DFT results

Crystal	Symmetry	System	Method	Remark	Principal component of A(¹⁷O) with the smallest absolute value [MHz]	Oxygen-17 hyperfine interaction tensor eigenvalue with the middle absolute value [MHz]	Largest-magnitude principal value of the ¹⁷O hyperfine tensor [MHz]	Core-polarization contribution to the ¹⁷O isotropic hyperfine coupling constant [MHz]
tetragonal ZrSiO4	I4_1/amd	Al_Si–Al_Si center, charge -1, spin 1/2, about Cs symmetry, nucleus: O with 1 Al at 1.81 Å and 2 Zr at 2.22 to 2.34 Å, with the most spin	DFT-HSE06	this charge is never the stable one	75.6	77.8	-292	104